Computed values

With PET-OMat-S (machine-learned potential), we obtain for Zr4HfAlN6 (C2/m) a bulk modulus K of 147 GPa. With PET-OMat-S (machine-learned potential), we obtain for TaPd2Au (I4/mmm) a bulk modulus K of 198 GPa. With GGA-PBEsol, we obtain for TaWCr2C4 (C2/m) a bulk modulus K of 310 GPa. With HSE06 hybrid DFT, we obtain for Cs3SO4H (P-43m) a bulk modulus K of 19 GPa. Calculations on XeF4 (I4/m) with rVV10 yield a bulk modulus K of 19 GPa. Calculations on Ba2PtAl (R3m) with MACE-MPA-0 (machine-learned potential) yield a bulk modulus K of 17 GPa. With PET-OMAD-S (machine-learned potential), we obtain for Al4NP2Sb (Ima2) a bulk modulus K of 81 GPa. With optB88-vdW, we obtain for WLi6 (Fm-3m) (remark: doubtful: a missing or small moment may come from starting with too little spin, or none) a bulk modulus K of 27 GPa. Calculations on MnCo2Pd5 (Cmmm) with SevenNet-0 (machine-learned potential) yield a bulk modulus K of 122 GPa. Calculations on Cs2PtBr6 (Fm-3m) (on the lattice of Cs2NpBr6) with r2SCAN meta-GGA yield a bulk modulus K of 5 GPa. With DFT-LDA, we obtain for TiPdPb (F-43m) a bulk modulus K of 133 GPa. Calculations on Nb2MnAu9 (P4/mmm) with r2SCAN meta-GGA (remark: doubtful) yield a bulk modulus K of 147 GPa. Calculations on LiGaC (P6_3/mmc) with GGA-PBEsol yield a bulk modulus K of 79 GPa. With GGA-PBEsol, we obtain for AuAg2Bi4 (C2/m) (on the lattice of AuAg2Sn4) a bulk modulus K of 124 GPa. With PET-OMAD-S+D3(BJ) (machine-learned potential), we obtain for Ti4IrRh3As4 (P-43m) a bulk modulus K of 172 GPa. Calculations on ZnY2GeN4 (I-42m) with GGA-PBEsol yield a bulk modulus K of 127 GPa.